Computed values

[r2SCAN+rVV10] a 6-atom Cu cluster on Si(100)-(2×1), with one H on each dimer atom (remark: this method missed its lab check; reactions weren't searched for, so a lower one may exist): energy of a form that breaks surface bonds, relative to the lowest intact form = -1.00 eV
[r2SCAN on r2SCAN+rVV10 geometries] bare amorphous InGaZnO4, O atom (in C6H15O3Si; bonded to C and Si; one of 2 alike) of reacted Si(OEt)4 (split into C6H15O3Si (on O and Zn) and C2H5O (on Zn)), coverage 0.86 per nm² (remark: one small patch, and a learned potential made the glass; other products may be lower): Bader charge of O (ground state) = -1.40 e, Bader charge of O (with the core hole, counting its charge) = -0.78 e, adsorbate's gain of Bader electrons with the core hole (which overstates the charge transfer) = 0.13, range of the initial-state O 1s shifts over the like atoms (highest less lowest) = 0.22 eV